| formula | space group | system | method | typical nearest-neighbor distance d(Zr–Zr) [angstrom] | typical interatomic distance from zirconium to the closest aluminum atom [angstrom] | typical nearest-neighbor distance d(Al–Al) [angstrom] |
|---|---|---|---|---|---|---|
| Al3Zr | I4/mmm | randomly distributed Al_Zr substitutional defects, Al3Zr-type structure, defects on 12% of Zr positions, 2.9 per 100 lattice sites overall | PBEsol | 3.97 | 2.82 | 2.80 |